Simulation summary

1. interstitial F in amorphous In-Ga-Zn oxide (In:Ga:Zn = 1:3:2), at a site where it rests at charge -1 as a fluoride ion, with F bonded to Zn at 2.03 Å, Ga at 2.03 Å, Fermi level at the conduction band minimum, against ½F2: HSE (remark: a learned potential made the glass; not checked against measurements; one site in one model) E_f (q = -1) -3.43 eV
2. CH₃CH₂I(ads) → C₂H₅(ads) + I(ads) on the Ru(0001) surface: r2SCAN+rVV10//rev-vdW-DF2 (remark: the same calculation in rev-vdW-DF2 missed its lab check; further bonds break past the saddle) activation energy (E_a) relative to the adsorbed reactant state 0.13 eV, E_TS relative to the gas-phase reactant -1.51 eV
3. m-hafnia, Te substituting for O, on the O site with 4 Hf neighbours at a mean 2.20 Å, net spin 0 μB at charge +6 and 1 μB at charge +5: DD-r2SCAN (remark: it has rearranged away from the named sites; one charge is never the lowest (negative U); an unsure charge correction; such values missed their lab check) vertical emission energy for radiative electron capture at charge state +6 2.61 eV
4. non-crystalline In–Ga–Zn oxide with [In]:[Ga]:[Zn] = 2:1:1, In atom (bonded to 5 O; 2.59 Å from the defect) at an O vacancy (charge 0; the missing O was bonded to 3 In and 1 Zn; nearest metals Zn at 1.7 Å, In at 1.8 Å, In at 2.2 Å, In at 2.6 Å and Zn at 3.5 Å): HSE06 on r2SCAN geometries (remark: such values missed their lab check, which had only other elements; a learned potential made the glass) quadrupole coupling constant C_Q of ¹¹⁵In 414 MHz
5. Ge (Fd-3m), recoiling Ge atom, bonded to 4 Ge, 144-atom cell at 0 K, kicked about 3° off [111], 3° from pointing at a bonded neighbour, on a line that passes 0.1 Å from the Ge atom 2.5 Å ahead, one trajectory after a recoil of 11.9 eV: r2SCAN molecular dynamics PKA displacement magnitude Δr(t = 59.36 fs) 0.60 Å, PKA displacement magnitude Δr(t = 89.69 fs) 0.24 Å, PKA displacement magnitude Δr(t = 136.51 fs) 0.19 Å, PKA displacement magnitude Δr(t = 204.01 fs) 0.37 Å, PKA displacement magnitude Δr(t = 301.51 fs) 0.43 Å, PKA displacement magnitude Δr(t = 444.01 fs) 0.53 Å
6. bare CuO(111), reaction Cu(acac)2* + 2 H* (on O) → Cu vacancy holding 2 H + Cu(acac)2(g) at a top Cu atom (originally bonded to 3 O), 1.39 nm² cell: rev-vdW-DF2//r2SCAN+rVV10 (remark: not checked against measurements; a state may be metastable; another spin state is close in energy; crowded by its periodic images; its electronic state is in doubt; r2SCAN+rVV10 distorts this crystal's cell) desorption energy of the volatile etch product 1.60 eV
7. Sc-substituted GaN in the layered hexagonal phase, kept flat, with Sc at 33.3% cation-site occupancy, clamped to the wurtzite phase's (0001) plane at +3% biaxial strain, one quasi-random Ga32Sc16N48 cell: GGA-PBEsol (remark: the same calculation in HSE06 missed its lab check) theoretical band-gap energy (counting any defect levels) 1.77 eV
8. tetragonal Re₂Al (I4/mmm), O interstitial: RPBE (remark: not checked against measurements) formation energy relative to the most stable O site in the extreme Re-rich limit, where a native defect has zero formation energy 0.00 eV, formation energy relative to the most stable O site in the extreme Al-rich limit, where a native defect has zero formation energy 0.00 eV, ΔE_f relative to the most stable O site (midpoint chemical potentials) 0.00 eV